Simulation summary

ScHf3Al8 (space group P3m1) / DFT (LDA) / electronic density of states near the Fermi level (within about 0.4 eV) 0.426 states/eV per atom
Ti2Hf3Se8Te2 (space group Cm, no. 8), atomically thin sheet, 1 ML / r²SCAN+D3(BJ) / energy of cleavage 0.35 J/m^2
InPd2Hf (space group P4/mmm, no. 123), Al(In), 1 in every 8, with +1.6% equibiaxial strain parallel to (001) in the ordered crystal's frame / DFT-PBEsol / electronic density of states near the Fermi level (within about 0.4 eV) 0.525 states/eV per atom
FeLaSi2 (space group Cmcm, no. 63), (100) facet, 6.2 Å slab / optB88-vdW / electronic density of states near the Fermi level (within about 0.2 eV) 0.637 states/eV per atom / spin polarization around the Fermi energy -15.22 % / max. atomic spin moment ms 1.987 Bohr magnetons